Simulation summary

Task: estimate the r2SCAN+rVV10 with HSE06 band edges result for the Sb(0001)/monolayer HfS2 contact (remark: this method failed a lab check: a barrier's change between two contacts, against spectra).
Answer: electron Schottky barrier 0.237 eV and hole Schottky barrier 1.82 eV

Q: What does r2SCAN+rVV10 with HSE06 band edges give for Pm-3m LuPd(111) on Pnnm CaCl2(010) (remark: this method failed a lab check: a barrier's change between two metals on one substrate)?
A: The electron Schottky barrier is 2.55 eV and the hole Schottky barrier is 4.50 eV.

Task: estimate the r2SCAN+rVV10 result for tetragonal SmSF(001) on a PbFCl-type LaSF(001) substrate.
Answer: separation work 1.68 J m⁻², minimum interfacial distance 2.83 angstrom and interface dipole barrier 0.388 eV

Q: What does r2SCAN+rVV10 with HSE06 band edges give for I4/mmm Cs2HgO2(101) on P42/mnm MgF2(100), fit 2?
A: The valence band discontinuity ΔE_v (positive if higher in Cs2HgO2) is 7.54 eV and the conduction band discontinuity ΔE_c (positive if higher in Cs2HgO2) is 1.31 eV.

Q: What does r2SCAN+rVV10 give for the 2D heterostructure BN/HfSe2?
A: The E_b is 14.9 meV/Å^2, the interfacial distance is 3.49 angstrom and the interfacial dipole step ΔV is -0.142 eV.

Q: What does r2SCAN+rVV10 give for trigonal ZrTe2(0001) on a cubic LiBr(100) substrate?
A: The minimum interfacial distance is 3.66 angstrom and the interface dipole barrier is 0.187 eV.

Q: What does r²SCAN give for NaNiSbO4 (P2/c)?
A: The mass density is 5.06 g/cc, the signed distance to the hull of all other phases (positive above) is 48 meV atom⁻¹ and the E_coh is 4.37 eV atom⁻¹.

Q: What does r2SCAN+rVV10 give for bcc Li(100) on a tetragonal ZrAl3(001) substrate?
A: The separation work is 2.08 J m⁻², the minimum interfacial distance is 2.66 angstrom and the ΔΦ (Li relative to ZrAl3) is -1.23 eV.